First-principles data

r²SCAN-D4//ωB97X-D3(BJ) run on gaseous RhCp, name: (cyclopentadienyl)rhodium (remark: not checked against measurements) finished: vertical ionization energy = 6.65 eV, adiabatic ionization energy = 6.48 eV, vertical electron affinity = 0.77 eV, adiabatic electron affinity = 0.78 eV, anion vertical detachment energy = 0.83 eV
B2GP-PLYP-D3(BJ)//ωB97X-D3(BJ) run on gaseous Ti(OH)4, name: tetrahydroxotitanium (remark: not checked against measurements) finished: vertical ionization energy = 11.45 eV, adiabatic ionization energy = 10.34 eV, adiabatic electron affinity = 0.32 eV, anion vertical detachment energy = 1.14 eV
PBE0-D3(BJ)//ωB97X-D3(BJ) run on gaseous MnMe(CO), name: carbonyl(methyl)manganese (remark: not checked against measurements; a structure keeps a stray imaginary mode) finished: vertical ionization energy = 7.16 eV, adiabatic ionization energy = 6.60 eV, vertical electron affinity = 0.57 eV, adiabatic electron affinity = 0.60 eV
ωB97M-V//ωB97X-D3(BJ) run on gaseous BBr3(CO), name: tribromo(carbonyl)boron (remark: not checked against measurements) finished: vertical ionization energy = 10.20 eV, adiabatic ionization energy = 9.80 eV, vertical electron affinity = 0.71 eV, adiabatic electron affinity = 1.85 eV, anion vertical detachment energy = 3.10 eV
PBE0-D3(BJ)//ωB97X-D3(BJ) run on gaseous SiMe3(NC4H8), name: trimethyl(pyrrolidino)silane (remark: not checked against measurements) finished: vertical ionization energy = 7.75 eV, adiabatic ionization energy = 7.07 eV
B2GP-PLYP-D3(BJ)//ωB97X-D3(BJ) run on gaseous Ni(CO)2(NH3), name: amminedicarbonylnickel (remark: not checked against measurements; the double hybrid and the other functionals disagree) finished: vertical ionization energy = 8.68 eV, adiabatic ionization energy = 8.25 eV
CCSD(T)//ωB97X-D3(BJ) run on gaseous Sn(O)H, name: hydridooxotin (remark: not checked against measurements) finished: vertical ionization energy = 9.61 eV, adiabatic ionization energy (the cation is rearranged) = 4.72 eV, vertical electron affinity = 2.36 eV, adiabatic electron affinity = 2.45 eV, anion vertical detachment energy = 2.47 eV
B2GP-PLYP-D3(BJ)//ωB97X-D3(BJ) run on gaseous TaFCl2, name: dichlorofluorotantalum (remark: not checked against measurements; a ground state's spin is unsure) finished: vertical ionization energy = 7.80 eV, adiabatic ionization energy = 7.69 eV, vertical electron affinity = 1.04 eV, adiabatic electron affinity = 1.20 eV
ωB97M-V//ωB97X-D3(BJ) run on gaseous BMe2(iPr), name: isopropyldimethylborane finished: vertical ionization energy = 9.95 eV, adiabatic ionization energy = 8.90 eV
r²SCAN-D4//ωB97X-D3(BJ) run on gaseous BrO2, name: bromine dioxide (remark: not checked against measurements) finished: vertical ionization energy = 10.49 eV, adiabatic ionization energy = 10.48 eV, vertical electron affinity = 1.85 eV, adiabatic electron affinity = 2.20 eV, anion vertical detachment energy = 2.24 eV
r²SCAN-D4//ωB97X-D3(BJ) run on gaseous GeH3(OtBu), name: (tert-butoxy)germane (remark: not checked against measurements) finished: vertical ionization energy = 9.25 eV, adiabatic ionization energy = 8.78 eV
CCSD(T)//ωB97X-D3(BJ) run on gaseous c-C4H6F2, name: 1,1-difluorocyclobutane finished: vertical ionization energy = 11.56 eV, adiabatic ionization energy = 10.28 eV